Calculated properties

1. low-density non-crystalline InGaZnO4 (mass density 5.53 g/cm³), O vacancy (charge +1; the missing O was bonded to 1 In and 2 Ga; nearest metals Ga at 1.7 Å, In at 1.8 Å, Ga at 2.5 Å, Zn at 3.4 Å and In at 3.4 Å): HSE06 (remark: not checked against measurements; a learned potential made the glass) energy above the average of the two neighbouring charge states (positive values indicate a form that is never stable) 0.18 eV